First-principles data

Cs3SeO4H (P-43m) was studied in r²SCAN+D4, where its mean clamped-ion dielectric constant equals 2.595, its mean long-wavelength refractive index equals 1.611 and its linear birefringence (e-ray index minus o-ray index) equals 0.000.
Within HSE06, monoclinic In3Al3P5As (Cm) is found to have a lowest zone-centre optic mode frequency (negative when imaginary) of 60.13 cm⁻¹.
tetragonal strontium thioaluminate (I422) was studied in LDA, where its volume equals 22.0 Å3/atom.
Within r²SCAN+D3(BJ)-ATM+SOC, monoclinic In2TeS4 (C2/m) is found to have an E_form of -0.53 eV atom⁻¹.
orthorhombic ordered Cs0.5Rb0.5PbBr3 (Pmn21) was studied in PBEsol+D3 (remark: doubtful: it includes the strain energy of another functional's geometry), where its E_form equals -1.70 eV atom⁻¹.
Within rVV10, trigonal ZrSn2S5Se (P3m1) is found to have a lowest zone-centre optic mode frequency (negative when imaginary) of 21.63 cm⁻¹.
Within PET-OMAD-S (machine-learned potential), tetragonal KNaCdTe2 (I-4m2) is found to have a bulk modulus K of 18 GPa.
orthorhombic CaTl2Te4 (Cccm) (on the lattice of CaIn2Te4) was studied in LDA, where its N(E) within ~0.4 eV of E_F equals 0.254 states/eV per atom.
rhombohedral ordered HgS0.5Se0.5 (R3m) was studied in r2SCAN, where its volume equals 27.8 Å3/atom.
Within SevenNet-l3i5 (machine-learned potential), Heusler LuPd2Sn is found to have an E_form of -0.90 eV atom⁻¹.
Within r2SCAN, cubic NaSrSb (F-43m) (remark: doubtful) is found to have a hole effective mass m_h* harmonically averaged over directions of 3.299 m_e.
HfTiZnIn (P4mm) (+2.4% biaxial strain in the (001) plane, other dimensions held) was studied in r2SCAN (remark: doubtful: differences from other cells or methods may come from unequal k-meshes, smearings or other settings), where its lowest zone-centre optic mode frequency (negative when imaginary) equals 88.57 cm⁻¹.